Calculations on near-interfacial nitrogen vacancy in the SiO<sub>2</sub>/GaN(1-100) system (6.2 Å into the GaN from interface 2, at a site bonded to 4 Ga) with HISS (remark: one site in one model; a metastable level in HSE06; the same calculation in HSE06 missed its lab check) yield a transition level above valence band of GaN (+3/+2) of 0.74 eV and a transition level above valence band of GaN (+2/+1) of 0.73 eV.